Calculated properties

compound & symmetry & method & logarithmic average frequency of the Eliashberg function α²F(ω) from r2SCAN with 0.05 doped holes per atom [meV] \\
\hline
LaHTe & P-6m2, no. 187 & DFT (r2SCAN) & 14.0 \\